Simulation summary

Crystal & Case & Method & Remark & Result \\
\hline
Si–F hydrolysis of Si(OH)$_{3}$-F (aqueous, H$_{3}$PO$_{4}$-assisted) & 3 extra explicit H2O, [etchant] = 1 M, associative pathway & r2SCAN-D4/SMD//B3LYP-D4 & this method missed its lab check & Gibbs energy of the reactant complex relative to the separated reactants (25 °C) 3.1 kJ/mol; Gibbs energy of the first transition state relative to the separated reactants (Si-O forms, 25 °C) 43.7 kJ/mol; Gibbs energy of the first intermediate relative to the separated reactants (adduct, 25 °C) 35.5 kJ/mol; Gibbs energy of the second intermediate relative to the separated reactants (adduct, 25 °C) 46.7 kJ/mol; Gibbs energy of the third transition state relative to the separated reactants (Si-F breaks and H transfer, 25 °C) 65.6 kJ/mol; Gibbs energy of the product complex relative to the separated reactants (25 °C) 29.7 kJ/mol \\
acid hydrolysis of the Si–O bond in Si(OH)$_{3}$-OHf(OH)$_{3}$ (hafnium silicate cluster model) with H$_{3}$O⁺ in aqueous solution & 3 extra explicit H2O, [etchant] = 1 M, associative pathway & ωB97M-V/SMD//B3LYP-D4 & this method missed its lab check; includes the metal's uptake of water; the metal may hold too few waters; forms with a further bridge, which can be much lower, were left out & Gibbs energy of the reactant complex relative to the separated reactants (25 °C) -62.2 kJ/mol; Gibbs energy of the first transition state relative to the separated reactants (Si-O forms, 25 °C) 12.8 kJ/mol; Gibbs energy of the first intermediate relative to the separated reactants (adduct, 25 °C) 6.1 kJ/mol; Gibbs energy of the second transition state relative to the separated reactants (H transfer, 25 °C) 6.7 kJ/mol; Gibbs energy of the second intermediate relative to the separated reactants (adduct, 25 °C) -8.8 kJ/mol; Gibbs energy of the third transition state relative to the separated reactants (Si-O breaks, 25 °C) 1.3 kJ/mol \\
aqueous-phase oxidation of Ga(OH)$_{2}$(H$_{2}$O)-AsH$_{2}$ (a model cluster for GaAs) with H$_{2}$O$_{2}$ at the Ga-As bond & microsolvated by 4 additional H2O, c(etchant) = 1 mol/L, oxidation in multiple steps & PBE0-D3(BJ)/SMD//B3LYP-D4 & this method missed its lab check; includes the metal's uptake of water; the metal may hold too few waters & Gibbs energy of the reactant complex relative to the separated reactants (25 °C) -14.3 kJ/mol; Gibbs energy of the first transition state relative to the separated reactants (As-O forms, O-O breaks and 2 H transfers, 25 °C) 75.8 kJ/mol; Gibbs energy of the first intermediate relative to the separated reactants (with the bond whole and no new group other than water on the metal after the oxidant has split, 25 °C) -255.3 kJ/mol; Gibbs energy of the second transition state relative to the separated reactants (2 H transfers, 25 °C) -255.5 kJ/mol; Gibbs energy of the second intermediate relative to the separated reactants (with the bond whole and no new group other than water on the metal after the oxidant has split, 25 °C) -279.1 kJ/mol; Gibbs energy of the third transition state relative to the separated reactants (Ga-O forms and Ga-As breaks, 25 °C) -263.6 kJ/mol \\
the aqueous cleavage of the Si-O bond of Si(CH3)2(OH)-OSiH3 (a cluster model of a low-k organosilicate) by HF & 3 further explicit waters, etchant at 1 mol/L, associative path & ωB97M-V/SMD//B3LYP-D4 & this method missed its lab check & Gibbs energy of the reactant complex relative to the separated reactants (25 °C) 24.6 kJ/mol; Gibbs energy of the first transition state relative to the separated reactants (Si-F forms and 3 H transfers, 25 °C) 82.6 kJ/mol; Gibbs energy of the first intermediate relative to the separated reactants (adduct, 25 °C) 73.1 kJ/mol; Gibbs energy of the second intermediate relative to the separated reactants (adduct, 25 °C) 76.4 kJ/mol; Gibbs energy of the product complex relative to the separated reactants (25 °C) 11.6 kJ/mol \\
the aqueous oxidation of the Si-Si bond of Si(OSiH3)(SiH3)(OH)-SiH3 (a cluster model of silicon with oxygen) by HO2⁻ & 3 further explicit waters, etchant at 1 mol/L, multistep oxidation & ωB97M-V/SMD//B3LYP-D4 & this method missed its lab check & Gibbs energy of the reactant complex relative to the separated reactants (25 °C) -16.4 kJ/mol; Gibbs energy of the first transition state relative to the separated reactants (Si-O forms, 25 °C) 11.5 kJ/mol; Gibbs energy of the intermediate relative to the separated reactants (adduct, 25 °C) -10.9 kJ/mol; Gibbs energy of the second transition state relative to the separated reactants (Si-O forms, Si-Si breaks, O-O breaks and H transfer, 25 °C) 12.9 kJ/mol; Gibbs energy of the product complex relative to the separated reactants (25 °C) -565.8 kJ/mol \\
hydrolytic cleavage of the silicon–carbon bond in Si(OH)$_{3}$-CH$_{2}$SiH$_{3}$ (a molecular model for SiC or SiCO) by liquid water & 1 further explicit water, in pure water, direct path with no adduct & DLPNO-CCSD(T)/CBS//B3LYP-D4 plus ωB97M-V/SMD solvation & this method missed its lab check & Gibbs energy of the reactant complex relative to the separated reactants (25 °C) 15.5 kJ/mol; Gibbs energy of the transition state relative to the separated reactants (Si-O forms, Si-C breaks and H transfer, 25 °C) 204.4 kJ/mol; Gibbs energy of the product complex relative to the separated reactants (25 °C) -59.7 kJ/mol \\
the aqueous cleavage of the Si-O bond of Si(OH)3-OSiH3 (a cluster model of SiO2) by HF & 1 further explicit water, etchant at 1 mol/L, associative path & PBE0-D3(BJ)/SMD//B3LYP-D4 & this method missed its lab check & Gibbs energy of the reactant complex relative to the separated reactants (25 °C) 15.7 kJ/mol; Gibbs energy of the first transition state relative to the separated reactants (Si-F forms and 2 H transfers, 25 °C) 76.4 kJ/mol; Gibbs energy of the first intermediate relative to the separated reactants (adduct, 25 °C) 27.6 kJ/mol; Gibbs energy of the second transition state relative to the separated reactants (2 H transfers, 25 °C) 67.0 kJ/mol; Gibbs energy of the second intermediate relative to the separated reactants (adduct, 25 °C) 43.6 kJ/mol; Gibbs energy of the product complex relative to the separated reactants (25 °C) 6.7 kJ/mol \\
aqueous W–O hydrolysis (cluster: WO$_{2}$(OH)-OWO$_{2}$OH, model for: WO$_{3}$, reagent: H2O, assisting species: NH$_{3}$) & explicit solvation by 3 extra waters, 1 molar etchant, hydrolytic mechanism & PBE0-D3(BJ)/SMD//B3LYP-D4 & this method missed its lab check; includes the metal's uptake of water; the metal may hold too few waters; forms with a further bridge, which can be much lower, were left out & Gibbs energy of the reactant complex relative to the separated reactants (25 °C) -83.4 kJ/mol; Gibbs energy of the transition state relative to the separated reactants (W-O breaks, 25 °C) -46.5 kJ/mol; Gibbs energy of the product complex relative to the separated reactants (25 °C) -63.9 kJ/mol \\
the aqueous cleavage of the Si-Ge bond of SiH2(OH)-Ge(GeH3)3 (a cluster model of SiGe) by water & 3 further explicit waters, in pure water, direct path with no adduct & r2SCAN-D4/SMD//B3LYP-D4 & this method missed its lab check & Gibbs energy of the reactant complex relative to the separated reactants (25 °C) 14.1 kJ/mol; Gibbs energy of the first transition state relative to the separated reactants (Si-O forms, Si-Ge breaks and H transfer, 25 °C) 59.0 kJ/mol; Gibbs energy of the intermediate relative to the separated reactants (with the bond broken and a new group on the center, 25 °C) 36.1 kJ/mol; Gibbs energy of the second transition state relative to the separated reactants (H transfer, 25 °C) 34.4 kJ/mol; Gibbs energy of the product complex relative to the separated reactants (25 °C) -58.5 kJ/mol \\
Si–O bond cleavage in Si(OSiH$_{3}$)F$_{2}$-OSiH$_{3}$ (a cluster model of SiO$_{2}$) by HF in aqueous solution & 2 extra explicit H2O, [etchant] = 1 M, associative pathway & PBE0-D3(BJ)/SMD//B3LYP-D4 & this method missed its lab check & Gibbs energy of the reactant complex relative to the separated reactants (25 °C) 29.5 kJ/mol; Gibbs energy of the first transition state relative to the separated reactants (Si-F forms and H transfer, 25 °C) 46.3 kJ/mol; Gibbs energy of the first intermediate relative to the separated reactants (adduct, 25 °C) 40.3 kJ/mol; Gibbs energy of the second intermediate relative to the separated reactants (adduct, 25 °C) 37.8 kJ/mol; Gibbs energy of the product complex relative to the separated reactants (25 °C) 46.2 kJ/mol \\
the aqueous cleavage of the Si-N bond of Si(NHSiH3)2(OH)-NHSiH3 (a cluster model of silicon nitride) by water & 3 further explicit waters, in pure water, direct path with no adduct & r2SCAN-D4/SMD//B3LYP-D4 & this method missed its lab check & Gibbs energy of the reactant complex relative to the separated reactants (25 °C) 11.5 kJ/mol; Gibbs energy of the transition state relative to the separated reactants (Si-O forms, Si-N breaks and 3 H transfers, 25 °C) 91.6 kJ/mol; Gibbs energy of the product complex relative to the separated reactants (25 °C) -23.8 kJ/mol \\
aqueous cleavage of the P-O bond of [PH(O)2-OCH2CH3]⁻ by OH⁻ & 3 extra explicit H2O, [etchant] = 1 M, associative pathway & ωB97M-V/SMD//B3LYP-D4 & this method missed its lab check; continuum solvation is poor at so high a charge & Gibbs energy of the reactant complex relative to the separated reactants (25 °C) 27.2 kJ/mol; Gibbs energy of the intermediate relative to the separated reactants (adduct, 25 °C) 117.1 kJ/mol; Gibbs energy of the product complex relative to the separated reactants (25 °C) -21.9 kJ/mol \\
aqueous Si–O hydrolysis (cluster: Si(OH)$_{3}$-OSiH$_{3}$, model for: SiO$_{2}$, reagent: H2O, assisting species: HF) & 3 extra explicit H2O, [etchant] = 1 M, associative pathway & ωB97M-V/C-PCM//B3LYP-D4 & this method missed its lab check & Gibbs energy of the reactant complex relative to the separated reactants (25 °C) 34.2 kJ/mol; Gibbs energy of the first transition state relative to the separated reactants (Si-O forms, 25 °C) 61.7 kJ/mol; Gibbs energy of the first intermediate relative to the separated reactants (adduct, 25 °C) 64.0 kJ/mol; Gibbs energy of the second intermediate relative to the separated reactants (adduct, 25 °C) 96.5 kJ/mol; Gibbs energy of the third intermediate relative to the separated reactants (adduct, 25 °C) 81.1 kJ/mol; Gibbs energy of the product complex relative to the separated reactants (25 °C) 40.0 kJ/mol \\
Si–N hydrolysis (cluster: Si(NH$_{2}$)$_{3}$-N(CH$_{3}$)$_{2}$, model for: SiCN, reagent and solvent: water) & associative pathway in pure water, 3 extra explicit H2O & PBE0-D3(BJ)/SMD//B3LYP-D4 & this method missed its lab check & Gibbs energy of the reactant complex relative to the separated reactants (25 °C) -2.0 kJ/mol; Gibbs energy of the first transition state relative to the separated reactants (Si-O forms, 25 °C) 55.2 kJ/mol; Gibbs energy of the intermediate relative to the separated reactants (adduct, 25 °C) -11.0 kJ/mol; Gibbs energy of the second transition state relative to the separated reactants (Si-N breaks, 25 °C) -9.7 kJ/mol; Gibbs energy of the product complex relative to the separated reactants (25 °C) -54.1 kJ/mol \\
the aqueous cleavage of the Si-N bond of Si(NHSiH3)2F-NHSiH3 (a cluster model of silicon nitride) by HO2⁻ (keeping its O-O bond) & 3 further explicit waters, etchant at 1 mol/L, associative path & r2SCAN-D4/SMD//B3LYP-D4 & this method missed its lab check & Gibbs energy of the reactant complex relative to the separated reactants (25 °C) 15.0 kJ/mol; Gibbs energy of the first transition state relative to the separated reactants (Si-O forms, 25 °C) 27.4 kJ/mol; Gibbs energy of the first intermediate relative to the separated reactants (adduct, 25 °C) -19.8 kJ/mol; Gibbs energy of the second intermediate relative to the separated reactants (adduct, 25 °C) 14.1 kJ/mol; Gibbs energy of the third transition state relative to the separated reactants (Si-N breaks, 25 °C) 17.5 kJ/mol; Gibbs energy of the product complex relative to the separated reactants (25 °C) -36.8 kJ/mol \\
Si-N cleavage reaction in silicon nitride wet etching by aqueous NH$_{2}$O⁻ (model cluster SiF$_{3}$-N(SiH$_{3}$)$_{2}$) & 3 extra explicit H2O, [etchant] = 1 M, associative pathway & r2SCAN-D4/SMD//B3LYP-D4 & this method missed its lab check & Gibbs energy of the reactant complex relative to the separated reactants (25 °C) 283.9 kJ/mol; Gibbs energy of the first intermediate relative to the separated reactants (adduct, 25 °C) -25.4 kJ/mol; Gibbs energy of the second transition state relative to the separated reactants (Si-O forms and H transfer, 25 °C) -15.0 kJ/mol; Gibbs energy of the second intermediate relative to the separated reactants (adduct, 25 °C) -68.2 kJ/mol; Gibbs energy of the third transition state relative to the separated reactants (Si-N breaks, 25 °C) -45.3 kJ/mol; Gibbs energy of the third intermediate relative to the separated reactants (adduct, 25 °C) -84.6 kJ/mol \\
the aqueous cleavage of the Ga-O bond of Ga(OH)2(H2O)-OGa(OH)2(H2O) (a cluster model of Ga2O3) by water & 3 further explicit waters, in pure water, hydrolysis & ωB97M-V/C-PCM//B3LYP-D4 & this method missed its lab check; includes the metal's uptake of water; the metal may hold too few waters; forms with a further bridge, which can be much lower, were left out & Gibbs energy of the reactant complex relative to the separated reactants (25 °C) -12.3 kJ/mol; Gibbs energy of the transition state relative to the separated reactants (Ga-O breaks, 25 °C) 14.0 kJ/mol; Gibbs energy of the product complex relative to the separated reactants (25 °C) -5.4 kJ/mol \\
wet-etch step in which aqueous HF$_{2}$⁻ breaks the Si-O bond of SiH(OH)$_{2}$-OSiH$_{3}$ (a cluster representing HSQ) & 3 extra explicit H2O, [etchant] = 1 M, associative pathway & ωB97M-V/C-PCM//B3LYP-D4 & this method missed its lab check & Gibbs energy of the reactant complex relative to the separated reactants (25 °C) 11.4 kJ/mol; Gibbs energy of the first transition state relative to the separated reactants (Si-F forms, 25 °C) 40.4 kJ/mol; Gibbs energy of the intermediate relative to the separated reactants (adduct, 25 °C) 27.8 kJ/mol; Gibbs energy of the second transition state relative to the separated reactants (Si-O breaks and H transfer, 25 °C) 32.9 kJ/mol; Gibbs energy of the product complex relative to the separated reactants (25 °C) 8.2 kJ/mol \\
the aqueous cleavage of the P-O bond of PO(OH)2-OSi(OH)3 (a cluster model of phosphosilicate glass) by HF2⁻ & 3 further explicit waters, etchant at 1 mol/L, associative path & ωB97M-V/SMD//B3LYP-D4 & this method missed its lab check & Gibbs energy of the reactant complex relative to the separated reactants (25 °C) -25.7 kJ/mol; Gibbs energy of the first transition state relative to the separated reactants (P-F forms and H transfer, 25 °C) 75.6 kJ/mol; Gibbs energy of the intermediate relative to the separated reactants (adduct, 25 °C) 56.8 kJ/mol; Gibbs energy of the second transition state relative to the separated reactants (P-O breaks and 3 H transfers, 25 °C) 75.5 kJ/mol; Gibbs energy of the product complex relative to the separated reactants (25 °C) -17.4 kJ/mol \\
aqueous cleavage of the Si-H bond of Si(OH)-H on an edge of a ten-atom cage cut from silicon and capped with H, as on a (100) face (a cluster model of silicon) by F⁻ & 3 extra explicit H2O, [etchant] = 1 M, associative pathway & LC-ωPBE-D3(BJ)/SMD//B3LYP-D4 & this method missed its lab check & Gibbs energy of the reactant complex relative to the separated reactants (25 °C) 20.4 kJ/mol; Gibbs energy of the intermediate relative to the separated reactants (adduct, 25 °C) 44.9 kJ/mol; Gibbs energy of the second transition state relative to the separated reactants (Si-H breaks and 2 H transfers, 25 °C) 92.8 kJ/mol; Gibbs energy of the product complex relative to the separated reactants (25 °C) -32.9 kJ/mol \\
cleavage of the Si-N bond in Si(NHSiH$_{3}$)$_{3}$-NH$_{2}$ (Si3N4 cluster model) by aqueous F⁻ in the presence of NH$_{4}$⁺ & with 3 extra water molecules treated explicitly, 1 mol L⁻¹ preassembled etchant, via an associative pathway & LC-ωPBE-D3(BJ)/SMD//B3LYP-D4 & this method missed its lab check & Gibbs energy of the reactant complex relative to the separated reactants (25 °C) 30.6 kJ/mol; Gibbs energy of the first transition state relative to the separated reactants (Si-F forms, 25 °C) 48.1 kJ/mol; Gibbs energy of the intermediate relative to the separated reactants (adduct, 25 °C) -6.1 kJ/mol; Gibbs energy of the second transition state relative to the separated reactants (Si-N breaks, 25 °C) 18.5 kJ/mol; Gibbs energy of the product complex relative to the separated reactants (25 °C) -13.1 kJ/mol \\
aqueous cleavage of the Si-O bond of Si(CH3)-O at a corner of the cage Si4O6, whose other corners bear H (a cluster model of a low-k organosilicate) by HF & 3 extra explicit H2O, [etchant] = 1 M, associative pathway & LC-ωPBE-D3(BJ)/SMD//B3LYP-D4 & this method missed its lab check & Gibbs energy of the reactant complex relative to the separated reactants (25 °C) 34.0 kJ/mol; Gibbs energy of the first transition state relative to the separated reactants (Si-F forms and H transfer, 25 °C) 61.0 kJ/mol; Gibbs energy of the intermediate relative to the separated reactants (adduct, 25 °C) 57.8 kJ/mol; Gibbs energy of the product complex relative to the separated reactants (25 °C) -42.5 kJ/mol \\
water-induced Si–Cl bond scission in the Si(SiH$_{3}$)$_{3}$–Cl cluster model of post-halogen-etch Si in aqueous media & associative pathway in pure water, 3 extra explicit H2O & DLPNO-CCSD(T)/CBS//B3LYP-D4 plus ωB97M-V/SMD solvation & this method missed its lab check & Gibbs energy of the reactant complex relative to the separated reactants (25 °C) 26.3 kJ/mol; Gibbs energy of the intermediate relative to the separated reactants (adduct, 25 °C) 30.2 kJ/mol; Gibbs energy of the second transition state relative to the separated reactants (Si-Cl breaks and H transfer, 25 °C) 39.2 kJ/mol; Gibbs energy of the product complex relative to the separated reactants (25 °C) 19.4 kJ/mol \\
Ge–H bond cleavage by F⁻ in the germanium cluster model Ge(GeH$_{3}$)F$_{2}$–H in aqueous solution & 3 extra explicit H2O, [etchant] = 1 M, associative pathway & PBE0-D3(BJ)/SMD//B3LYP-D4 & this method missed its lab check & Gibbs energy of the reactant complex relative to the separated reactants (25 °C) 32.9 kJ/mol; Gibbs energy of the first intermediate relative to the separated reactants (adduct, 25 °C) 10.6 kJ/mol; Gibbs energy of the second transition state relative to the separated reactants (Ge-O forms, 25 °C) 69.1 kJ/mol; Gibbs energy of the second intermediate relative to the separated reactants (adduct, 25 °C) 64.3 kJ/mol; Gibbs energy of the third transition state relative to the separated reactants (Ge-H breaks and 3 H transfers, 25 °C) 134.6 kJ/mol; Gibbs energy of the product complex relative to the separated reactants (25 °C) -11.2 kJ/mol \\